{"compound": "IrCoSi₂", "space_group": "#4", "method": "MACE-MPA-0 (machine-learned potential)", "V/N [Å³ per atom]": 12.1}
{"compound": "Zn₂MgSe₃", "space_group": "#25", "method": "HSE06@PBE", "computed lowest direct band-gap energy E_dir [eV]": 2.457}
{"compound": "phenacite-type germanium(IV) nitride", "system": "ε_biax = +1.5% in the (0001) plane", "method": "HSE06@PBE", "computed energy gap [eV]": 3.23}
{"compound": "cubic perovskite barium titanium oxide", "system": "strained +0.75% in shear between [110] and [001]", "method": "PBE+U", "computed energy gap [eV]": 1.97, "expt.": "unstrained BaTiO3 (Pm-3m): band gap = 3.41 eV (thermal gap from high-temperature equilibrium conductivity (above 600 C), conductivity minimum vs PO2)"}